First-principles data

PBEsol ΔSCF on r²SCAN+rVV10 geometries predicts that a Cl atom (in Cl3Zr; bonded to Zr, and to Hf of the surface; one of 2 alike) of the adsorbed product of the step ZrCl4 → ZrCl3* + Cl* on pristine (-111) facet of m-HfO2 (coverage = 0.76/nm2) (remark: not checked against measurements; the product may have lower forms) has a Cl 2p3/2 core-electron binding energy shift (ΔCEBE) relative to Cl bound to Zr in an isolated ZrCl4 molecule of -1.55 eV.